Q: What does r2SCAN ΔSCF give for a Zn atom (neighbours O at 1.93, 1.97, 2.07 and 2.13 Å; nearest metal Ga at 2.91 Å) in a-InGaZnO<sub>4</sub> (cooling rate 3 K/ps) (defect-free, melt-quenched sample 1) (remark: not checked against measurements; a learned potential made the glass)?
A: The zinc 2p core-level binding energy minus its mean value in the film without defects is 0.33 eV.

Q: What does HSE06 ΔSCF on r2SCAN geometries give for a Zn atom (neighbours O at 1.95, 2.07, 2.28 and 2.48 Å; H at 1.59 Å; nearest metal Zn at 3.13 Å; 1.59 Å from the defect) at interstitial H (charge -1; as H on metal; nearest metals Zn at 1.6 Å, Ga at 2.6 Å, Zn at 2.6 Å, Zn at 3.0 Å and Ga at 3.1 Å) in a-GaZnO (Ga:Zn = 1:1) (remark: not checked against measurements; a learned potential made the glass; usually not the lowest form at this charge; without the cell's charged background, about 0.2 eV higher per unit of positive charge)?
A: The zinc 2p core-level binding energy minus its mean value in the film without defects is -0.34 eV.

Task: estimate the r2SCAN ΔSCF result for a metal with a share of the trapped electrons at an O vacancy holding one H (charge -1; with two electrons trapped on metals) in a-InZnO (In:Zn = 1:3) (remark: not checked against measurements; a learned potential made the glass; without the cell's charged background, about 0.2 eV higher per unit of positive charge; most sites may ionize in a larger cell; some sites include a lasting rearrangement of the glass; most sites are probably less stable than at charge +1).
Answer: Zn 2p ⟨ΔE<sub>b</sub>⟩ over the 4 sites with bonds to 2 O (zero at the mean Zn binding energy of the film without defects) 0.36 eV and Zn 2p ⟨ΔE<sub>b</sub>⟩ over the 6 sites with bonds to 3 O (zero at the mean Zn binding energy of the film without defects) -0.07 eV

Q: What does HSE06 ΔSCF on r2SCAN geometries give for a Zn atom (neighbours O at 1.92, 1.93 and 1.96 Å; H at 1.64 Å; nearest metal Ga at 2.99 Å; 1.64 Å from the defect) at interstitial H (charge -1; as H on metal; nearest metals Zn at 1.6 Å, In at 1.8 Å, In at 3.2 Å, In at 3.4 Å and Ga at 3.5 Å) in amorphous In-Ga-Zn-O (In:Ga:Zn = 2:1:1) (remark: not checked against measurements; a learned potential made the glass; usually not the lowest form at this charge; includes a lasting rearrangement of the glass; without the cell's charged background, about 0.2 eV higher per unit of positive charge)?
A: The zinc 2p core-level binding energy minus its mean value in the film without defects is -0.29 eV.

Q: What does r2SCAN ΔSCF give for Cu on Zn's site next to a vacancy of O in wurtzite ZnO (space group P63mc) (charge -1, atom: Zn with 4 O at 1.95 to 1.99 Å, 3.2 Å from the defect) (remark: such values missed their lab check, which had only other elements)?
A: The Zn 2p core-level shift relative to the perfect crystal is -0.48 eV, the initial-state contribution to the Zn 2p core-level shift relative to the perfect crystal is -0.45 eV and the final-state contribution to the Zn 2p core-level shift relative to the perfect crystal is -0.03 eV.

Q: What does HSE06 ΔSCF give for a Zn atom (bonded to 4 O at 1.96 to 2.09 Å; 6.6 Å into the amorphous InGaZn4O7 from the interface) in a stack of amorphous Al<sub>2</sub>O<sub>3</sub>/amorphous InGaZn<sub>4</sub>O<sub>7</sub> heterostructure (remark: atoms' shifts narrowly missed their lab check; one small model of the interface)?
A: The ΔBE(Zn 2p) vs. the amorphous InGaZn<sub>4</sub>O<sub>7</sub> interior mean is -0.05 eV.

Task: estimate the LAK ΔSCF on r2SCAN geometries result for a Zn atom (neighbours O at 1.84, 1.87 and 1.92 Å; nearest metal Zn at 2.89 Å; 2.66 Å from the defect) at an O vacancy (charge +2; the missing O was bonded to 3 In and 2 Zn; nearest metals In at 2.5 Å, In at 2.5 Å, Zn at 2.5 Å, In at 2.6 Å and Zn at 2.7 Å) in a-InZnO (In:Zn = 1:5) (remark: not checked against measurements; a learned potential made the glass; without the cell's charged background, about 0.2 eV higher per unit of positive charge).
Answer: zinc 2p core-level binding energy minus its mean value in the film without defects 0.56 eV

Task: estimate the HSE06 ΔSCF on r2SCAN geometries result for a Zn atom (neighbours O at 1.87, 1.97, 1.98 and 2.01 Å; nearest metal Zn at 2.85 Å) in amorphous In-Ga-Zn-O (In:Ga:Zn = 3:1:2) (defect-free, melt-quenched sample 5) (remark: not checked against measurements; a learned potential made the glass).
Answer: zinc 2p core-level binding energy minus its mean value in the film without defects 0.01 eV

Q: What does LAK ΔSCF on r2SCAN geometries give for a Zn atom (neighbours O at 1.90, 2.09, 2.11 and 2.43 Å; H at 1.67 Å; nearest metal In at 2.94 Å; 1.67 Å from the defect) at an O vacancy holding one H (charge -1; as H on metal; the missing O was bonded to 1 In and 2 Ga; nearest metals Ga at 1.5 Å, Ga at 1.7 Å, In at 2.7 Å, Zn at 3.1 Å and In at 3.5 Å) in amorphous In-Ga-Zn-O (In:Ga:Zn = 1:3:2) (remark: not checked against measurements; a learned potential made the glass; metals trap two of the electrons, and in HSE06 such forms are almost never as stable as charge +1; without the cell's charged background, about 0.2 eV higher per unit of positive charge)?
A: The zinc 2p core-level binding energy minus its mean value in the film without defects is 0.06 eV.

Task: estimate the r2SCAN ΔSCF result for a Zn atom (neighbours O at 1.88, 1.94, 1.96 and 2.02 Å; nearest metal Ga at 2.90 Å) in amorphous In-Ga-Zn-O (In:Ga:Zn = 3:1:1) (defect-free, melt-quenched sample 3) (remark: not checked against measurements; a learned potential made the glass).
Answer: zinc 2p core-level binding energy minus its mean value in the film without defects 0.08 eV

Task: estimate the HSE06 ΔSCF on r2SCAN geometries result for a Zn atom (neighbours O at 1.97, 2.00, 2.09 and 2.19 Å; H at 1.82 Å; nearest metal In at 3.02 Å; 1.82 Å from the defect) at an O vacancy holding two H (charge 0; as two H on metals; the missing O was bonded to 1 In and 3 Zn; nearest metals Zn at 1.9 Å, Zn at 1.9 Å, In at 2.1 Å, Zn at 2.2 Å and In at 3.6 Å) in amorphous In-Ga-Zn-O (In:Ga:Zn = 5:1:6) (remark: not checked against measurements; a learned potential made the glass).
Answer: zinc 2p core-level binding energy minus its mean value in the film without defects -0.16 eV

Q: What does r2SCAN ΔSCF give for a Zn atom (neighbours O at 1.96 and 1.96 Å; H at 1.62 and 1.72 Å; nearest metal Zn at 2.75 Å; 1.62 Å from the defect) at an O vacancy holding two H (charge 0; as two H on metals; the missing O was bonded to 4 Zn; nearest metals Zn at 1.7 Å, Zn at 1.8 Å, Zn at 2.8 Å, Zn at 2.9 Å and Zn at 3.7 Å) in a-GaZnO (Ga:Zn = 1:5) (remark: not checked against measurements; a learned potential made the glass)?
A: The zinc 2p core-level binding energy minus its mean value in the film without defects is 0.60 eV.

Q: What does r2SCAN ΔSCF on HSE06 geometries give for a Zn atom (bonded to 4 O at 1.90 to 2.07 Å; 6.1 Å into the amorphous In3GaZn2O8 from the interface) in a stack of amorphous HfO<sub>2</sub>/amorphous In<sub>3</sub>GaZn<sub>2</sub>O<sub>8</sub> heterostructure (remark: atoms' shifts narrowly missed their lab check; one small model of the interface)?
A: The ΔBE(Zn 2p) vs. the amorphous In<sub>3</sub>GaZn<sub>2</sub>O<sub>8</sub> interior mean is 0.10 eV.

Q: What does LAK ΔSCF on r2SCAN geometries give for a Zn atom (neighbours O at 1.80, 1.87 and 1.97 Å; nearest metal In at 2.99 Å) in amorphous In-Ga-Zn-O (In:Ga:Zn = 4:2:3) (defect-free, melt-quenched sample 1) (remark: not checked against measurements; a learned potential made the glass)?
A: The zinc 2p core-level binding energy minus its mean value in the film without defects is 0.82 eV.

Q: What does HSE06 ΔSCF on r2SCAN geometries give for a Zn atom (neighbours O at 1.88, 1.88 and 2.09 Å; H at 1.72 Å; nearest metal In at 2.90 Å; 1.72 Å from the defect) at an O vacancy holding two H (charge +2; as one H on metal and a hydroxyl; the missing O was bonded to 3 In and 1 Zn; nearest metals Zn at 1.9 Å, In at 2.0 Å, In at 2.3 Å, In at 2.9 Å and Zn at 3.7 Å) in amorphous In-Ga-Zn-O (In:Ga:Zn = 1:1:2) (remark: not checked against measurements; a learned potential made the glass; without the cell's charged background, about 0.2 eV higher per unit of positive charge)?
A: The zinc 2p core-level binding energy minus its mean value in the film without defects is 0.63 eV.

Q: What does r2SCAN ΔSCF give for a Zn atom (with a share of the trapped electrons; neighbours O at 1.98, 2.03 and 2.03 Å; nearest metal Zn at 2.52 Å; 1.76 Å from the defect) at an O vacancy (charge 0; the missing O was bonded to 4 Zn; nearest metals Zn at 1.5 Å, Zn at 1.8 Å, Zn at 1.9 Å, Zn at 3.2 Å and Zn at 3.3 Å) in amorphous In-Ga-Zn-O (In:Ga:Zn = 1:1:4) (remark: not checked against measurements; a learned potential made the glass)?
A: The zinc 2p core-level binding energy minus its mean value in the film without defects is -0.04 eV.